We ran r2SCAN meta-GGA on the Ti-Nb-Ni-Al compound TiNbNi4Al2 (R-3m, #166) and found that its density of states N(E) averaged over approximately EF ± 0.2 eV is 0.799 states/eV per atom.
We ran DFT (PBEsol) on SnSi3C4 (P3m1, #156) (+1% biaxial strain in the (0001) plane) and found that its average volume per atom is 11.9 A^3/atom.